Relaxed structures from a DFT study of these cases:
- an O vacancy with added F near the interface of amorphous Hf0.5Zr0.5O2 on amorphous SiO2
- an O vacancy near the interface of amorphous Hf0.5Zr0.5O2 on amorphous SiO2

They can include metastable forms and reference structures, such as a clean host or a free molecule. Learned potentials proposed many of the starting structures, and made any amorphous part.

A periodic cell (Hf20O149Si35Zr20, charge +1, net moment 1 μB), relaxed in r2SCAN:
224
Lattice="11 0 0 0 11 0 0 0 24.4819" pbc="T T T"
O 7.057 3.725 0.081
Hf 8.014 7.368 0.121
Si 8.005 2.402 0.193
Zr 3.277 10.753 0.265
O 0.757 8.685 0.463
O 1.198 3.304 0.565
O 7.038 1.283 0.944
Hf 4.306 7.582 0.94
O 9.313 2.824 1.098
Zr 10.621 4.676 1.166
O 6.221 7.992 1.217
O 1.567 0.264 1.311
Hf 10.784 10.291 1.256
O 9.054 8.757 1.358
O 8.684 5.918 1.534
Zr 7.281 10.11 1.47
O 3.983 0.862 1.904
O 9.088 0.176 1.996
O 3.363 9.237 1.961
Zr 2.247 2.138 2.079
O 0.64 5.939 2.33
O 4.233 3.341 2.494
O 3.425 6.691 2.527
Hf 5.695 1.934 2.717
O 5.856 10.786 2.949
O 0.249 1.662 3.013
O 7.396 3.017 3.004
O 0.225 9.107 2.958
Hf 9.28 1.935 3.105
O 9.813 4.174 3.244
Hf 7.867 5 3.213
Hf 1.685 7.672 3.308
O 7.545 9.093 3.273
O 1.744 3.625 3.447
Zr 9.354 8.238 3.376
Zr 3.727 10.466 3.564
Zr 3.923 4.999 3.675
O 5.934 5.466 3.667
O 2.577 1.045 3.971
O 8.196 0.615 4.361
Zr 0.372 5.04 4.389
O 8.346 6.639 4.367
O 10.938 7.148 4.48
O 2.726 8.787 4.62
O 5.36 1.675 4.66
O 2.189 6.022 4.694
Zr 6.73 10.066 4.856
Hf 1.138 2.041 4.994
O 10.005 2.375 5.209
O 9.227 9.1 5.294
O 4.726 10.151 5.278
O 3.914 3.886 5.404
O 7.615 4.399 5.458
O 6.175 8.152 5.526
O 0.305 0.202 5.601
Zr 6.51 6.183 5.741
O 4.45 6.319 5.664
O 1.276 3.892 5.886
Zr 9.237 0.381 6.07
O 10.172 5.332 6.101
Hf 4.173 8.366 6.241
Zr 9.807 7.353 6.28
Hf 4.465 2.161 6.367
O 2.444 1.602 6.646
Zr 9.044 3.647 6.611
Hf 2.781 5.174 6.644
O 7.322 10.647 6.734
O 8.041 6.767 7.127
Zr 0.926 10.14 7.14
O 8.427 1.825 7.219
O 0.502 8.086 7.156
O 2.829 9.629 7.452
O 4.876 0.537 7.612
O 5.959 2.845 7.628
O 3.271 6.955 7.668
O 9.891 10.32 7.748
O 3.457 3.683 7.989
O 5.122 8.719 8.026
O 0.056 3.029 8.13
O 1.26 5.551 8.075
O 5.843 5.729 8.14
Zr 6.803 0.925 8.255
Zr 1.879 2.242 8.561
O 8.825 4.255 8.552
O 0.984 0.418 8.681
Hf 1.649 7.474 8.818
Hf 7.812 6.049 9.026
Hf 4.055 10.301 9.049
Hf 5.18 3.981 9.226
Zr 10.849 4.644 9.289
O 9.811 6.527 9.322
Hf 4.87 7.288 9.432
O 3.362 1.271 9.602
O 8.41 1.14 9.722
O 0.428 8.959 9.696
O 6.083 10.469 9.689
Zr 10.163 10.791 9.741
O 3.18 8.436 9.785
O 6.903 7.583 9.878
O 5.879 2.283 10.224
O 6.913 4.615 10.242
O 3.963 5.542 10.183
O 1.466 3.598 10.403
O 1.141 6.318 10.557
Hf 8.002 2.915 10.667
O 9.067 9.3 10.728
O 9.857 3.711 10.982
Zr 10.406 7.692 11.001
O 10.942 0.973 11.078
Zr 7.058 9.354 11.094
O 5.102 8.302 11.372
O 3.904 10.584 11.361
Hf 4.22 1.633 11.466
Hf 2.503 5.143 11.577
Hf 0.306 2.65 11.966
O 8.935 6.651 11.982
Si 4.176 9.278 12.295
O 7.322 10.898 12.266
O 2.447 2.011 12.425
O 7.862 2.435 12.532
O 0.384 7.812 12.68
O 5.427 1.591 12.996
O 1.004 4.402 13.075
O 3.48 5.886 13.118
O 7.248 8.209 13.102
O 2.914 8.672 13.094
Si 6.995 1.204 13.155
Si 8.379 7.05 13.426
O 5.203 9.73 13.497
O 0.362 1.889 13.813
Si 1.908 1.471 13.912
O 2.093 10.897 14.006
Si 0.06 7.624 14.244
O 7.699 5.857 14.269
Si 6.148 8.67 14.266
O 9.652 4.185 14.365
O 9.454 7.801 14.39
Si 2.315 9.379 14.445
Si 0.238 4.607 14.55
Si 4.316 6.032 14.492
O 5.343 7.308 14.528
O 7.406 0.925 14.689
O 5.066 4.606 14.713
O 0.447 6.181 14.824
O 2.807 2.211 15
O 0.94 8.745 14.993
Si 8.398 4.761 15.25
O 7.021 9.396 15.417
O 3.385 9.301 15.648
O 7.222 3.8 15.85
O 0.71 3.878 15.906
O 3.453 6.278 15.858
Si 7.648 10.863 15.864
Si 5.604 3.904 16.082
O 9.206 10.922 16.333
O 4.948 2.448 16.393
Si 3.393 2.01 16.494
O 9.127 5.452 16.512
O 3.066 0.514 16.977
O 0.298 1.446 16.95
Si 3.353 9.944 17.133
O 6.85 0.291 17.193
Si 0.89 2.957 17.221
O 5.07 4.826 17.325
Si 4.183 6.198 17.315
Si 9.995 0.668 17.549
O 2.493 2.93 17.481
O 5.277 7.366 17.568
O 4.768 9.865 17.819
Si 8.913 5.728 18.082
O 2.364 9.077 18.066
O 9.141 1.821 18.339
O 7.584 6.552 18.294
Si 6.166 10.386 18.322
O 3.067 6.469 18.457
O 0.149 3.49 18.566
O 10.169 6.576 18.614
Si 6.419 7.529 18.705
O 7.001 9.042 18.676
O 10.347 10.575 18.695
O 8.701 4.35 18.888
Si 2.581 7.876 19.145
Si 9.682 3.113 19.169
O 5.959 0.27 19.637
O 1.191 7.615 19.856
Si 10.649 7.242 19.994
O 5.893 7.115 20.186
Si 9.879 10.214 20.208
O 3.628 8.368 20.297
O 9.851 8.608 20.355
O 8.41 10.782 20.562
Si 7.004 0.525 20.822
O 9.676 2.865 20.786
O 7.197 2.111 20.934
O 10.442 6.17 21.201
Si 4.708 7.558 21.198
O 10.924 10.914 21.239
Si 8.366 2.864 21.748
O 3.932 6.288 21.836
O 7.823 4.338 22.117
O 6.319 10.995 22.178
O 5.376 8.518 22.345
Si 0.438 0.335 22.701
O 1.009 1.871 22.708
O 1.048 7.492 22.67
O 5.205 4.223 22.788
Si 10.655 6.596 22.751
O 2.599 4.116 22.897
Si 3.882 5.144 22.997
O 1.733 10.276 23.033
Si 6.1 9.736 23.13
O 8.556 2.07 23.171
Si 6.695 4.638 23.25
O 9.426 7.472 23.263
Si 1.964 2.817 23.634
O 6.772 6.178 23.639
Si 1.601 8.664 23.597
O 10.773 5.365 23.814
O 10.43 0.026 23.898
O 7.48 9.338 23.892
O 3.178 8.602 23.991
O 3.075 1.814 24.278
O 3.932 5.908 24.419
O 5.245 10.254 24.432

A periodic cell (Hf20O149Si35Zr20, charge +2), relaxed in r2SCAN:
224
Lattice="11 0 0 0 11 0 0 0 24.4819" pbc="T T T"
O 3.861 5.898 -0.002
O 7.009 3.732 0.06
Hf 7.962 7.395 0.089
Si 7.96 2.414 0.158
Zr 3.226 10.774 0.27
O 0.689 8.688 0.467
O 1.12 3.321 0.577
Hf 4.256 7.598 0.942
O 7.008 1.304 0.952
O 9.268 2.841 1.064
Zr 10.569 4.722 1.151
O 6.17 8.032 1.201
Hf 10.737 10.301 1.248
O 1.516 0.28 1.338
O 9.004 8.768 1.369
O 8.628 5.936 1.499
Zr 7.248 10.136 1.471
O 3.944 0.889 1.904
O 9.059 0.198 2.017
O 3.322 9.261 1.979
Zr 2.21 2.168 2.066
O 0.59 5.982 2.34
O 4.208 3.366 2.491
O 3.385 6.727 2.553
Hf 5.666 1.961 2.708
O 0.217 1.744 3.018
O 7.356 3.058 2.995
O 0.187 9.141 2.971
O 5.817 10.82 2.959
Hf 9.241 1.985 3.082
O 9.764 4.22 3.223
Hf 7.814 5.045 3.172
Hf 1.653 7.717 3.329
O 7.505 9.133 3.288
O 1.742 3.678 3.447
Zr 9.321 8.283 3.4
Zr 3.691 10.499 3.567
Zr 3.886 5.022 3.661
O 5.889 5.511 3.654
O 2.557 1.092 3.978
O 8.162 0.673 4.37
Zr 0.332 5.082 4.374
O 8.294 6.668 4.356
O 10.908 7.193 4.504
O 5.361 1.707 4.677
O 2.161 6.055 4.715
O 2.684 8.834 4.655
Zr 6.705 10.124 4.854
Hf 1.107 2.11 4.963
O 9.957 2.459 5.219
O 9.179 9.131 5.33
O 4.694 10.188 5.291
O 3.891 3.912 5.415
O 0.248 0.281 5.528
O 7.516 4.428 5.47
O 6.169 8.218 5.563
Zr 6.503 6.244 5.735
O 4.437 6.369 5.685
O 1.241 3.916 5.896
O 10.115 5.365 6.046
Zr 9.211 0.475 6.071
Zr 9.78 7.391 6.314
Hf 4.176 8.407 6.263
Hf 4.46 2.195 6.366
Zr 8.966 3.742 6.597
Hf 2.759 5.212 6.628
O 2.417 1.579 6.656
O 7.311 10.713 6.751
O 0.447 8.264 7.137
Zr 0.953 10.28 7.061
O 8.024 6.777 7.156
O 8.431 1.901 7.261
O 2.775 9.557 7.504
O 4.82 0.579 7.64
O 5.938 2.857 7.693
O 3.325 6.929 7.753
O 9.945 10.478 7.771
O 1.175 5.696 7.91
O 3.439 3.724 8.019
O 5.088 8.78 8.066
Zr 6.799 0.96 8.244
O 5.848 5.774 8.219
O 0.188 3.055 8.324
O 8.963 4.412 8.53
Zr 1.964 2.23 8.578
O 1.089 0.386 8.718
Hf 1.649 7.621 8.694
Hf 7.883 6.149 9.138
Hf 4.039 10.327 9.079
Hf 5.178 4.104 9.244
O 9.889 6.751 9.214
Zr 10.939 4.765 9.279
Hf 4.824 7.295 9.464
O 3.37 1.323 9.742
O 6.059 10.575 9.706
O 8.345 1.209 9.774
O 6.864 7.715 9.781
O 3.163 8.476 9.831
O 0.444 9.036 9.841
Zr 10.233 10.848 9.765
O 6.992 4.63 10.206
O 1.113 6.436 10.315
O 3.977 5.493 10.353
O 5.693 2.524 10.481
O 1.53 3.869 10.637
Hf 8.034 2.959 10.756
O 9.107 9.34 10.754
O 0.003 1.114 11.04
O 9.871 3.783 11.034
Zr 10.452 7.702 10.98
Zr 7.082 9.408 11.031
O 5.138 8.291 11.375
O 4.013 10.574 11.437
O 8.728 6.515 11.476
Hf 4.265 1.554 11.611
Hf 2.233 5.541 11.825
Hf 0.366 2.765 11.996
Si 4.256 9.242 12.339
O 7.305 10.869 12.314
O 2.532 2.114 12.496
O 7.865 2.421 12.6
O 0.832 7.022 12.559
O 7.252 8.091 12.948
Si 8.345 6.872 12.999
O 2.899 8.7 12.998
Si 7.038 1.17 13.24
O 5.456 1.515 13.161
O 1.027 4.44 13.284
O 3.516 5.984 13.264
O 9.669 7.679 13.535
O 5.246 9.6 13.595
O 0.408 1.952 13.839
O 2.106 10.934 13.944
Si 1.945 1.52 13.951
O 7.847 5.718 13.98
Si 0.198 7.371 14.026
Si 6.305 8.565 14.247
Si 2.25 9.397 14.324
Si 4.402 6.028 14.609
O 5.543 7.21 14.645
O 0.808 8.733 14.592
O 7.544 0.872 14.737
O 9.708 4.108 14.656
Si 0.277 4.551 14.78
O 5.066 4.553 14.766
O 2.848 2.168 15.088
O 0.33 6.163 15.051
Si 8.381 4.832 15.257
O 7.312 9.283 15.285
O 3.197 9.197 15.588
O 7.25 3.834 15.847
Si 7.874 10.747 15.83
O 3.58 6.294 15.991
Si 5.641 3.831 16.113
O 0.835 3.873 16.117
O 9.443 10.841 16.247
O 5.072 2.333 16.373
O 8.8 5.856 16.441
Si 3.518 1.911 16.541
O 3.235 0.406 17.001
O 0.48 1.358 16.983
Si 3.464 9.825 17.051
O 7.126 0.066 17.211
Si 1.06 2.848 17.363
O 5.069 4.665 17.394
O 5 9.652 17.413
Si 10.151 0.576 17.523
Si 4.282 6.091 17.452
O 2.665 2.815 17.581
O 5.477 7.132 17.749
Si 8.966 5.763 18.055
O 2.549 9.024 18.098
Si 6.253 10.197 18.231
O 9.268 1.712 18.291
O 8.924 4.228 18.499
O 10.292 6.545 18.531
O 3.162 6.415 18.576
O 0.332 3.29 18.74
O 10.434 10.476 18.678
O 7.749 6.41 18.834
O 7.03 8.9 18.803
Si 6.512 7.378 18.96
Si 9.768 3.021 19.115
Si 2.656 7.844 19.204
O 5.904 0.143 19.485
O 1.226 7.633 19.847
Si 10.687 7.222 19.947
Si 9.866 10.17 20.172
O 9.849 8.563 20.319
O 5.884 7.045 20.41
O 3.665 8.379 20.368
O 8.381 10.75 20.441
Si 6.939 0.437 20.69
O 9.547 2.889 20.723
O 7.101 2.026 20.847
O 10.451 6.158 21.161
O 10.851 10.9 21.244
Si 4.66 7.537 21.332
Si 8.232 2.826 21.676
O 3.802 6.302 21.915
O 7.669 4.293 22.04
O 6.258 10.885 22.042
O 5.303 8.466 22.511
Si 0.366 0.341 22.698
O 0.928 1.88 22.707
Si 10.608 6.615 22.712
O 0.988 7.532 22.655
O 5.108 4.229 22.823
O 2.503 4.128 22.921
O 1.671 10.297 23.047
O 8.454 2.062 23.119
Si 3.787 5.141 23.052
Si 6.053 9.754 23.139
Si 6.616 4.635 23.23
O 9.357 7.476 23.209
Si 1.871 2.825 23.642
O 6.735 6.172 23.631
Si 1.539 8.685 23.603
O 10.728 5.403 23.801
O 10.363 0.041 23.902
O 7.444 9.39 23.903
O 3.112 8.626 24.019
O 2.99 1.836 24.297
O 5.203 10.349 24.408

A periodic cell (Hf20O149Si35Zr20, charge +2), relaxed in r2SCAN:
224
Lattice="11 0 0 0 11 0 0 0 24.4819" pbc="T T T"
O 6.978 3.737 0.039
Si 7.935 2.421 0.13
Hf 7.965 7.388 0.059
Zr 3.22 10.792 0.207
O 0.648 8.713 0.403
O 1.122 3.308 0.538
O 6.987 1.308 0.921
Hf 4.261 7.623 0.901
O 9.256 2.843 1.016
Zr 10.578 4.717 1.114
O 6.18 8.024 1.184
Hf 10.737 10.331 1.209
O 1.531 0.287 1.264
O 9.005 8.776 1.322
Zr 7.242 10.128 1.438
O 8.649 5.938 1.464
O 3.952 0.892 1.842
O 9.044 0.204 1.969
Zr 2.22 2.165 2.016
O 3.284 9.245 1.959
O 0.632 5.96 2.286
O 4.217 3.38 2.455
O 3.422 6.735 2.521
Hf 5.675 1.97 2.639
O 0.211 9.154 2.909
O 5.814 10.814 2.914
O 0.221 1.712 2.95
Hf 9.251 1.985 3.035
O 7.364 3.068 2.954
O 9.786 4.213 3.179
Hf 7.844 5.052 3.15
Hf 1.687 7.737 3.274
Zr 9.342 8.291 3.333
O 7.525 9.147 3.26
O 1.737 3.643 3.429
Zr 3.703 10.497 3.521
Zr 3.934 5.044 3.637
O 5.923 5.527 3.634
O 2.558 1.076 3.893
O 8.18 0.684 4.332
Zr 0.378 5.072 4.319
O 8.341 6.686 4.306
O 10.952 7.194 4.417
O 5.401 1.697 4.611
O 2.681 8.839 4.634
O 2.191 6.039 4.682
Zr 6.704 10.144 4.811
Hf 1.139 2.099 4.914
O 10.004 2.449 5.161
O 9.26 9.154 5.258
O 4.696 10.202 5.258
O 3.936 3.923 5.38
O 7.567 4.449 5.425
O 0.297 0.269 5.503
O 6.184 8.228 5.514
O 4.451 6.379 5.638
Zr 6.519 6.256 5.718
O 1.273 3.894 5.904
Zr 9.256 0.452 6.015
O 10.17 5.367 5.974
Zr 9.843 7.399 6.208
Hf 4.192 8.411 6.234
Hf 4.544 2.204 6.303
O 2.506 1.567 6.528
Zr 9.018 3.734 6.531
Hf 2.787 5.209 6.608
O 7.339 10.719 6.698
Zr 0.955 10.196 7.011
O 8.1 6.847 7.067
O 0.498 8.176 7.121
O 8.534 1.882 7.236
O 2.805 9.572 7.492
O 4.861 0.607 7.633
O 6.051 2.835 7.596
O 3.349 6.946 7.705
O 9.946 10.414 7.714
O 3.522 3.7 7.953
O 1.25 5.662 8.014
O 5.964 5.776 8.025
O 5.139 8.785 8.011
Zr 6.863 0.952 8.205
Zr 2.049 2.177 8.422
O 9.093 4.452 8.422
O 0.311 3.052 8.49
O 1.074 0.396 8.599
Hf 1.707 7.615 8.733
Hf 7.912 6.13 8.967
Hf 4.107 10.317 9.043
Hf 5.27 4.113 9.153
O 9.878 6.723 9.313
Zr 10.994 4.776 9.367
Hf 4.889 7.284 9.436
O 3.346 1.312 9.702
O 6.125 10.545 9.678
Zr 10.274 10.875 9.701
O 8.37 1.221 9.754
O 6.942 7.641 9.811
O 3.233 8.476 9.807
O 0.471 9.075 9.765
O 7.094 4.612 10.084
O 4.213 5.505 10.154
O 5.686 2.537 10.442
O 1.151 6.551 10.439
O 9.137 9.399 10.75
Hf 8.013 2.928 10.774
O 1.477 4.042 10.878
O 0.039 1.115 11.009
O 9.836 3.748 11.05
Zr 10.434 7.759 10.962
Zr 7.107 9.382 11.042
O 5.163 8.306 11.353
O 4.009 10.586 11.384
Hf 4.221 1.582 11.566
O 8.89 6.644 11.771
Hf 0.337 2.738 12.028
Hf 1.945 5.631 12.13
Si 4.221 9.243 12.28
O 7.263 10.853 12.325
O 2.495 2.105 12.501
O 7.822 2.406 12.621
O 0.543 7.056 12.743
O 2.841 8.68 12.919
O 7.215 8.12 13.024
O 5.399 1.513 13.12
Si 6.976 1.159 13.241
Si 8.335 6.937 13.239
O 3.437 5.978 13.35
O 0.896 4.439 13.454
O 5.157 9.608 13.574
O 0.376 1.872 13.839
O 2.165 10.911 13.948
Si 1.926 1.488 13.952
O 7.73 5.692 14.055
O 9.475 7.694 14.126
Si 0.05 7.421 14.28
Si 6.209 8.594 14.267
Si 2.259 9.363 14.3
Si 4.359 6.026 14.678
O 5.462 7.231 14.664
O 0.808 8.771 14.669
O 7.44 0.887 14.755
O 9.64 4.155 14.83
O 5.028 4.554 14.826
Si 0.2 4.583 14.966
O 2.786 2.176 15.1
O 0.365 6.184 15.246
O 7.169 9.322 15.336
Si 8.275 4.862 15.356
O 3.236 9.106 15.54
Si 7.77 10.77 15.855
O 7.189 3.823 15.951
O 3.555 6.279 16.07
O 0.796 3.834 16.239
Si 5.578 3.8 16.167
O 9.346 10.848 16.247
O 5.032 2.287 16.363
Si 3.484 1.853 16.527
O 8.654 5.928 16.517
O 3.229 0.325 16.907
O 0.437 1.293 17.008
Si 3.453 9.748 17.008
O 7.034 0.089 17.245
Si 1.044 2.759 17.434
Si 10.08 0.546 17.526
O 4.973 4.582 17.464
Si 4.272 6.051 17.518
O 4.964 9.555 17.456
O 2.647 2.696 17.627
O 5.536 7.024 17.76
O 2.501 8.982 18.048
Si 8.946 5.778 18.105
Si 6.216 10.146 18.247
O 9.223 1.696 18.304
O 8.995 4.223 18.464
O 10.278 6.586 18.515
O 3.18 6.423 18.649
O 10.335 10.425 18.665
O 0.344 3.178 18.828
O 7.053 8.859 18.763
O 7.769 6.36 18.999
Si 6.531 7.345 18.988
Si 9.756 2.99 19.131
Si 2.632 7.861 19.212
O 5.842 0.052 19.524
O 1.2 7.663 19.849
Si 10.668 7.234 19.945
Si 9.806 10.155 20.178
O 5.846 7.086 20.421
O 3.627 8.434 20.371
O 9.816 8.553 20.358
O 8.32 10.72 20.475
Si 6.881 0.417 20.704
O 9.492 2.881 20.728
O 7.045 2.011 20.811
O 10.452 6.139 21.134
O 10.809 10.924 21.205
Si 4.614 7.572 21.327
Si 8.165 2.815 21.653
O 3.756 6.327 21.887
O 7.612 4.286 22.012
O 6.199 10.916 22.077
O 5.267 8.474 22.519
O 0.986 7.525 22.623
Si 0.347 0.359 22.653
O 0.917 1.894 22.654
Si 10.612 6.601 22.683
O 5.068 4.251 22.805
O 2.471 4.151 22.883
Si 3.749 5.167 23.024
O 1.648 10.308 22.984
O 8.394 2.05 23.09
Si 6.038 9.749 23.143
Si 6.579 4.643 23.212
O 9.354 7.453 23.179
Si 1.862 2.832 23.591
O 6.714 6.178 23.612
Si 1.516 8.702 23.556
O 10.739 5.387 23.763
O 10.352 0.076 23.867
O 7.445 9.381 23.865
O 3.087 8.655 23.987
O 2.998 1.843 24.221
O 3.828 5.928 24.448
O 5.208 10.306 24.443

A periodic cell (Hf20O149Si35Zr20, charge +1, net moment 1 μB), relaxed in r2SCAN:
224
Lattice="11 0 0 0 11 0 0 0 24.4819" pbc="T T T"
O 6.998 3.693 0.03
Si 7.959 2.382 0.143
Hf 7.997 7.37 0.085
Zr 3.232 10.757 0.255
O 1.144 3.285 0.545
O 0.704 8.653 0.453
O 7.023 1.266 0.941
Hf 4.276 7.584 0.917
O 9.279 2.795 1.029
Zr 10.574 4.696 1.113
O 6.193 8.001 1.187
Hf 10.736 10.272 1.215
O 1.508 0.275 1.284
O 8.647 5.831 1.38
O 9.009 8.735 1.361
Zr 7.253 10.095 1.471
O 3.94 0.869 1.882
O 3.329 9.241 1.948
O 9.082 0.154 2.039
Zr 2.217 2.15 2.05
O 0.633 5.93 2.273
O 4.213 3.339 2.459
O 3.398 6.705 2.51
Hf 5.678 1.945 2.691
O 7.357 3.067 2.931
O 5.804 10.815 2.948
O 0.225 1.754 2.999
O 0.251 9.203 2.964
Hf 9.243 1.984 3.063
Hf 7.834 5.053 3.103
O 9.768 4.207 3.179
Hf 1.664 7.7 3.271
O 7.484 9.14 3.286
O 1.782 3.663 3.433
Zr 9.375 8.444 3.499
Zr 3.881 4.998 3.626
O 5.885 5.511 3.56
Zr 3.686 10.476 3.555
O 2.547 1.066 3.95
O 8.126 0.732 4.35
Zr 0.351 5.076 4.324
O 8.272 6.693 4.294
O 10.957 7.174 4.409
O 2.718 8.796 4.611
O 5.379 1.717 4.665
O 2.186 6.032 4.68
Zr 6.702 10.161 4.849
Hf 1.108 2.106 4.945
O 9.957 2.461 5.194
O 4.678 10.212 5.292
O 3.92 3.926 5.406
O 7.491 4.419 5.381
O 9.103 9.311 5.383
O 0.25 0.287 5.531
Zr 6.508 6.267 5.593
O 4.451 6.383 5.645
O 6.167 8.253 5.551
O 1.256 3.907 5.884
O 10.111 5.325 5.963
Zr 9.196 0.495 6.058
Zr 9.736 7.392 6.159
Hf 4.183 8.41 6.248
Hf 4.482 2.208 6.351
Zr 8.931 3.764 6.537
O 2.445 1.594 6.614
Hf 2.757 5.22 6.602
O 7.272 10.761 6.755
O 7.974 6.692 7.071
O 0.407 8.261 7.083
Zr 0.916 10.258 7.062
O 8.415 1.931 7.25
O 2.759 9.553 7.484
O 4.806 0.599 7.651
O 5.928 2.875 7.711
O 3.309 6.943 7.712
O 9.933 10.551 7.785
O 1.162 5.699 7.917
O 3.433 3.749 8.011
O 5.083 8.786 8.073
Zr 6.802 0.986 8.254
O 5.781 5.786 8.259
O 0.212 3.047 8.389
Zr 1.983 2.221 8.524
O 8.981 4.418 8.48
O 1.126 0.38 8.711
Hf 1.634 7.637 8.652
Hf 7.833 6.123 9.014
Hf 4.031 10.33 9.061
Hf 5.139 4.115 9.268
Zr 10.925 4.781 9.286
O 9.819 6.714 9.293
Hf 4.816 7.299 9.474
O 3.374 1.373 9.743
O 6.058 10.573 9.716
O 8.333 1.239 9.784
O 6.891 7.686 9.808
O 3.149 8.479 9.816
O 0.421 9.058 9.765
Zr 10.254 10.874 9.764
O 7 4.638 10.174
O 1.111 6.502 10.326
O 3.953 5.515 10.379
O 5.681 2.554 10.523
O 1.501 3.947 10.707
Hf 8.007 2.972 10.774
O 9.115 9.383 10.776
Zr 10.423 7.718 10.949
O 0.021 1.138 11.044
O 9.843 3.791 11.039
Zr 7.086 9.4 11.033
O 5.132 8.302 11.376
O 3.974 10.581 11.414
Hf 4.24 1.562 11.612
O 8.832 6.592 11.689
Hf 2.169 5.593 11.853
Hf 0.343 2.794 12.007
Si 4.225 9.252 12.315
O 7.275 10.869 12.325
O 2.51 2.119 12.5
O 7.841 2.427 12.621
O 0.668 7.045 12.616
O 7.236 8.127 13.005
O 2.864 8.693 12.969
Si 7.007 1.173 13.244
O 5.425 1.514 13.172
Si 8.348 6.926 13.17
O 1.006 4.447 13.317
O 3.466 5.993 13.302
O 5.191 9.623 13.586
O 0.385 1.942 13.841
Si 1.921 1.514 13.944
O 2.104 10.928 13.943
O 7.748 5.719 14.043
O 9.563 7.674 13.952
Si 0.141 7.381 14.136
Si 6.244 8.598 14.259
Si 2.248 9.388 14.316
Si 4.371 6.037 14.63
O 0.818 8.74 14.641
O 7.509 0.888 14.748
O 9.693 4.165 14.67
O 5.481 7.243 14.654
Si 0.274 4.567 14.813
O 5.057 4.569 14.788
O 2.82 2.16 15.088
O 0.418 6.16 15.129
Si 8.347 4.841 15.284
O 7.219 9.316 15.327
O 3.222 9.185 15.567
Si 7.821 10.766 15.845
O 7.239 3.818 15.882
O 3.569 6.285 16.028
O 0.802 3.832 16.136
Si 5.627 3.825 16.122
O 9.395 10.836 16.252
O 5.056 2.323 16.358
Si 3.507 1.894 16.527
O 8.771 5.857 16.474
O 3.245 0.385 16.983
O 0.468 1.317 16.992
Si 3.465 9.803 17.036
O 7.082 0.099 17.231
Si 1.05 2.808 17.37
O 5.05 4.633 17.419
O 4.988 9.614 17.442
Si 10.125 0.553 17.522
Si 4.294 6.077 17.472
O 2.655 2.779 17.585
O 5.522 7.091 17.733
Si 8.975 5.754 18.076
O 2.537 9.009 18.077
Si 6.243 10.184 18.24
O 9.257 1.698 18.294
O 8.941 4.217 18.514
O 10.311 6.537 18.519
O 3.195 6.422 18.608
O 10.4 10.443 18.668
O 0.338 3.247 18.755
O 7.055 8.889 18.771
O 7.78 6.403 18.892
Si 6.535 7.37 18.956
Si 9.771 2.998 19.124
Si 2.66 7.851 19.207
O 5.886 0.097 19.515
O 1.228 7.64 19.84
Si 10.695 7.211 19.939
Si 9.853 10.146 20.171
O 9.842 8.54 20.32
O 5.876 7.061 20.393
O 3.659 8.401 20.371
O 8.369 10.722 20.456
Si 6.93 0.417 20.705
O 9.551 2.858 20.727
O 7.1 2.01 20.825
O 10.469 6.133 21.136
O 10.855 10.885 21.218
Si 4.655 7.543 21.324
Si 8.229 2.802 21.669
O 3.8 6.296 21.887
O 7.679 4.274 22.026
O 6.253 10.892 22.066
O 5.311 8.46 22.499
O 1.002 7.509 22.631
Si 0.372 0.319 22.677
O 0.941 1.854 22.68
Si 10.629 6.581 22.692
O 5.12 4.226 22.783
O 2.519 4.105 22.888
Si 3.794 5.129 23.023
O 1.668 10.268 23.022
O 8.442 2.026 23.1
Si 6.066 9.736 23.145
Si 6.624 4.623 23.216
O 9.38 7.441 23.19
Si 1.894 2.797 23.614
O 6.745 6.158 23.613
Si 1.549 8.659 23.586
O 10.767 5.355 23.749
O 10.356 0.017 23.868
O 7.463 9.367 23.884
O 3.123 8.607 23.99
O 3.023 1.806 24.243
O 3.871 5.885 24.447
O 5.215 10.307 24.421
